DFT results

Fe2Y4Cd3 [No. 10] (AFM stacking of FM (010) layers) was studied in HISS, where its DOS near E_F (about ±0.4 eV) equals 0.503 states/eV per atom and its highest spin moment of any atom equals 2.534 μB.